Calculated properties

According to HSE06-D3(BJ)//r2SCAN+rVV10 with a CCSD(T) cluster correction, the etch step (*Si)(*SiH)2SiH + HCl(g) → (*Si)(*SiH)2SiCl + H2(g) (HCl replacing H) on H-terminated Si(110) (one H per surface Si atom) (in-plane cell area of 1.25 nm²) (remark: not checked against measurements; includes a rearrangement after desorption) has a desorption energy of the gas-phase product of -0.72 eV.
According to r2SCAN+rVV10, the etch step (*O)3SiF + HF(g) + H2O(g) → (*O)2SiF2 + *OH + H2O(g) (HF breaking the Si-O back bond, with H2O as the proton's relay) on α-quartz SiO2(10-10) with 7.6 vicinal silanols per nm² (cell area 1.31 nm²) (remark: not checked against measurements; a better way to the gas may need less; the reference surface relaxed to a lower form) has a product desorption energy of 0.55 eV.